Simulation summary

With r²SCAN+rVV10, we obtain for the etch step (*O)2SiF2 + HF(g) → (*O)SiF3 + *OH (HF breaking the Si-O back bond, with a neighbouring group of the surface as the proton's relay; once the site has reacted with 1 HF) on (10-10) α-quartz SiO2 bearing 7.6 vicinal OH groups per nm² (lateral cell size: 1.31 nm²) a lower bound on the transition state's imaginary frequency of 348 cm-1.
Calculations on an O atom (neighbours In at 2.08 Å (which has 5 O), In at 2.16 Å (6 O), In at 2.20 Å (4 O), In at 2.24 Å (5 O); 2.52 Å from the defect) at interstitial H (charge -1; as H on metal; nearest metals In at 1.9 Å, In at 2.0 Å, In at 2.9 Å, In at 3.3 Å and In at 3.4 Å) in glassy In2O3 with LAK ΔSCF on r²SCAN geometries (remark: not checked against measurements; a learned potential made the glass; the structure isn't a minimum in HSE06; usually not the lowest form at this charge; without the cell's charged background, about 0.2 eV higher per unit of positive charge) yield a core-level O 1s binding-energy shift (relative to its element's mean in the defect-free film) of 0.14 eV.